Computed values

| Formula | System | Method | Remark | Result |
|---|---|---|---|---|
| non-crystalline Ga-Zn oxide of metal composition Ga:Zn = 1:5 | Zn atom (bonded to 4 O and 1 H; to 4 O without the defect; 2.22 Å from the defect) at interstitial H (charge -1; as H on metal; nearest metals Zn at 1.7 Å, Zn at 1.7 Å, Zn at 2.2 Å, Zn at 2.8 Å and Zn at 3.4 Å) | r2SCAN | such values missed their lab check; a learned potential made the glass; usually not the lowest form at this charge; the sign means little, as η is near 1 | QCC C_Q for Zn-67 -24.4 MHz; EFG tensor asymmetry 0.99 |
| amorphous In-Zn oxide (In:Zn = 1:2) | Zn atom (bonded to 5 O; 3.92 Å from the defect) at interstitial H (charge -1; as H on metal; nearest metals Zn at 1.6 Å, In at 1.9 Å, Zn at 2.1 Å, Zn at 2.6 Å and Zn at 3.2 Å) | HSE06 on r2SCAN geometries | such values missed their lab check; a learned potential made the glass; usually not the lowest form at this charge | QCC C_Q for Zn-67 -12.1 MHz |
| non-crystalline In-Zn oxide of metal composition In:Zn = 1:3 | Zn atom (bonded to 3 O and 1 H; to 3 O without the defect; 1.72 Å from the defect) at interstitial H (charge -1; as H on metal; nearest metals Zn at 1.6 Å, Zn at 1.7 Å, In at 3.0 Å, Zn at 3.0 Å and In at 3.1 Å) | LAK on r2SCAN geometries | such values missed their lab check; a learned potential made the glass; the structure isn't a minimum in HSE06; usually not the lowest form at this charge | QCC C_Q for Zn-67 41.4 MHz |
| amorphous phase of In-Ga-Zn-O with 2:1:3 cation stoichiometry | Zn atom (bonded to 5 O; 3.27 Å from the defect) at an O vacancy holding one H (charge -1; as H on metal; the missing O was bonded to 2 In and 1 Ga; nearest metals Ga at 2.0 Å, In at 2.4 Å, In at 2.4 Å, Zn at 3.1 Å and Ga at 3.1 Å) | LAK on r2SCAN geometries | such values missed their lab check; a learned potential made the glass; it may ionize in a larger cell; metals trap two of the electrons, and in HSE06 such forms are almost never as stable as charge +1; includes a lasting rearrangement of the glass | QCC C_Q for Zn-67 20.1 MHz |
| amorphous phase of In-Ga-Zn-O with 1:3:6 cation stoichiometry | Zn atom (bonded to 4 O; 3.69 Å from the defect) at an O vacancy holding two H (charge +2; as one H on metal and a hydroxyl; the missing O was bonded to 4 Zn; nearest metals Zn at 1.8 Å, Zn at 2.1 Å, Zn at 2.7 Å, Zn at 2.9 Å and Ga at 3.5 Å) | LAK on r2SCAN geometries | such values missed their lab check; a learned potential made the glass | QCC C_Q for Zn-67 27.2 MHz |
| amorphous In-Zn oxide (In:Zn = 1:5) | Zn atom (bonded to 4 O; 3.16 Å from the defect) at interstitial H (charge +1; as a hydroxyl; nearest metals Zn at 2.2 Å, Zn at 2.4 Å, Zn at 2.4 Å, Zn at 2.7 Å and In at 2.7 Å) | r2SCAN | such values missed their lab check; a learned potential made the glass; includes a lasting rearrangement of the glass | QCC C_Q for Zn-67 34.5 MHz; EFG tensor asymmetry 0.35 |
| non-crystalline Ga-Zn oxide of metal composition Ga:Zn = 1:2 | Zn atom (with a share of the trapped electrons; neighbours O at 2.08 and 2.21 Å; H at 1.69 Å; nearest metal Ga at 2.52 Å; 1.36 Å from the defect) at an O vacancy holding one H (charge -1; as H on metal; the missing O was bonded to 1 Ga and 2 Zn; nearest metals Zn at 1.4 Å, Ga at 1.6 Å, Zn at 2.3 Å, Zn at 3.2 Å and Zn at 3.3 Å) | HSE06 on r2SCAN geometries | such values missed their lab check; a learned potential made the glass; metals trap two of the electrons, and in HSE06 such forms are almost never as stable as charge +1 | QCC C_Q for Zn-67 25.6 MHz; EFG tensor asymmetry 0.71 |